compound  theory  remark  Al–I bond distance in the adsorbate [Å]
AlH(CH3)2I adsorbed on Al/Sc-terminated Al3Sc(111)  rev-vdW-DF2  some starts fell apart, so it may be short-lived  2.67
Al(EtCp)I adsorbed on Al/Co-terminated CoAl(110)  rev-vdW-DF2  -  2.54